{"compound": "MgO", "system": "Hg substitutional on Mg (HgMg), charge +2, spin 1, about Oh symmetry, nucleus: Mg with 6 O at 2.03 to 2.13 Å, 4.29 Å from the atom with the most spin, mean of 6 alike", "method": "HSE06", "magnesium-25 quadrupole coupling constant eQV_zz/h [MHz]": 2.10, "EFG asymmetry parameter η": 0.00, "Voronoi spin population of the atom [electrons]": 0.007, "PAW-sphere p spin population of the atom [electrons]": 0.001, "d contribution to the site's PAW-sphere spin magnetisation [electrons]": 0.002}